When orthorhombic FrFe2S3 (Cmcm) is calculated with r2SCAN+rVV10, the energy of formation is -0.9 eV per atom.
When tetragonal Gd2Au2Sn (P4/mbm) is calculated with r²SCAN, the net moment is 0.0 μB per atom.
We ran r²SCAN on trigonal BiTiNbO6 (P-31c) and found that its gap slope with pressure is -27.3 meV/GPa, its calculated gap slope with log volume is 3.98 eV, its calculated least direct gap slope with log volume is 3.57 eV and its hydrostatic bulk modulus is 146 GPa.
We ran r2SCAN + spin-orbit coupling on triclinic C13H10Br2FNO (P-1) and found that its valence spin splitting is 0.00 meV, its valence spin splitting coefficient α is 0.00 eV Å, its conduction spin splitting is 0.00 meV and its conduction spin splitting coefficient α is 0.00 eV Å.
We ran r²SCAN on Y3Rh2Ir (P-3m1) and found that its interband ε2 (0.5 eV) is 98, its interband ε2 (0.75 eV) is 62, its interband ε2 (1 eV) is 35, its interband ε2 (1.25 eV) is 23, its interband ε2 (1.5 eV) is 16 and its interband ε2 (2 eV) is 9.0.
When tetragonal CeCoP (I41md) is calculated with r²SCAN, the site moments (Ce) is 0.60 μB and the site moments (Co) is -0.74 μB.
When orthorhombic Ca2YAu3 (Cmmm) is calculated with r²SCAN, the absorption of a small sphere in water (400 to 700 nm) is 37 μm²/μm³ and the absorption of a small sphere in water (700 to 1350 nm) is 4.6 μm²/μm³.
When orthorhombic Sn4OF6 (P212121) is calculated with r²SCAN, the bulk over shear modulus is 1.33, the longitudinal sound speed is 2.38 km/s, the transverse sound speed is 1.46 km/s, the mean sound speed is 1.61 km/s, the Debye temperature is 178 K and the minimum lattice thermal conductivity is 0.41 W/(m K).